DFT-r2SCAN run on tetragonal Ti₂Co₂NiCuZnIn [P4/nmm] (remark: the magnetic order is undecided) finished: largest atomic magnetic moment = 1.33 μ_B, magnetization = 0.00 T, spin polarization ratio at the Fermi energy (absolute value) = 0.00 %, magnetic energy difference ΔE = E_other − EFM (lowest-energy other order) = -3 meV per magnetic atom
DFT-r2SCAN run on Ca3MgFe4Sn12 [P42/mmc] finished: largest atomic magnetic moment = 2.40 μ_B, magnetization = 0.00 T, spin polarization ratio at the Fermi energy (absolute value) = 0.00 %, magnetic energy difference ΔE = E_other − EFM (lowest-energy other order) = -15 meV per magnetic atom